First-principles data

## Ag2HgSnTe2S2 in C2, monoclinic, start: r²SCAN, carriers: electrons
G₀W₀@r²SCAN, with spin-orbit coupling where it matters, averaged at 300 K, over all directions results
average electron effective mass (G0W0): 0.098 m_0